At the one-shot HSE06 on r2SCAN+rVV10 orbitals and geometries level, a substrate-free HfO₂ film 5 cation layers thick, cut parallel to the (111) plane of the monoclinic P21/c crystal (4 O_ads (peroxide)/49 Å² on each face) (remark: this method missed its lab check; the k-mesh can miss a band edge) shows a bulk-referenced ionization potential (average of the two surfaces) of 9.20 eV. According to HSE06 on r2SCAN+rVV10 geometries, a vacuum-separated ZrO₂ (101) slab containing 8 cation planes and constructed from the non-centrosymmetric orthorhombic structure (space group Pca2_1) (c as the polar axis, biaxial strain of -1.5%, OH⁻/H⁺ adsorbed on the positive/negative polar surfaces, 1 each per 36 Å²) (remark: not checked against measurements; sensitive to the arrangement of H; the k-mesh can miss a band edge) has an ionization potential E_vac − E_VBM at the positively polarized surface of 6.82 eV, an ionization energy of the negative polar surface of 6.79 eV, an electron affinity (EA) on the face with positive polarisation charge of 1.69 eV, an electron affinity (negative polarization face) of 1.66 eV and a computed E_g (counting any surface states) of 5.13 eV. According to HSE06 on r2SCAN+rVV10 geometries, a vacuum-separated Hf₀.₅Zr₀.₅O₂ (001) slab containing 6 cation planes and constructed from the non-centrosymmetric orthorhombic structure (space group Pca2_1) (polar axis along [001], Hf and Zr ordered in alternate layers, 1×2 supercell, OH⁻ and H⁺ adsorbed on the positive and negative faces respectively, 1 of each per 53 Å²) (remark: not checked against measurements; sensitive to the arrangement of H; the k-mesh can miss a band edge) has an ionization potential E_vac − E_VBM at the positively polarized surface of 8.75 eV, an ionization energy of the negative polar surface of 7.66 eV, an electron affinity (EA) on the face with positive polarisation charge of 3.64 eV, an electron affinity (negative polarization face) of 2.54 eV and a computed E_g (counting any surface states) of 5.12 eV. At the one-shot HSE06 on r2SCAN+rVV10 orbitals and geometries level, an isolated TiO₂(101) slab of 4 cation layers cleaved from bulk anatase (I41/amd) (biaxially strained by +2%, no adsorbates) (remark: this method missed its lab check; the k-mesh can miss a band edge) shows a bulk-referenced ionization potential (average of the two surfaces) of 8.52 eV. According to one-shot HSE06 on r2SCAN+rVV10 orbitals and geometries, an unsupported (01-12) slab of corundum-type α-Ga₂O₃ (space group R-3c) containing 10 cation layers (indexed with a = 5.0 Å, b = 5.0 Å, c = 13.4 Å, no adsorbates) (remark: this method missed its lab check; the k-mesh can miss a band edge) has a bulk-referenced ionization potential (average of the two surfaces) of 8.11 eV.